Computed values

Formula; Symmetry; Case; Theory; Energy of substitution [eV]
Mg2Rh5ZnB2; P4/mbm; Cd substituting for Mg, 1 in 8; MACE-MPA-0 (machine-learned potential); 1.2